DFT results

Compound  Case  Theory  Mean phonon Γ/ω at 500 K (r2SCAN+U BTE) [%]  Relative contribution of phonon coherences to the lattice thermal conductivity at 500 K (BTE, r2SCAN+U) [%]
σ-Ni2P2O7  temperature: 500  Boltzmann equation in r²SCAN+U  6.10  27.00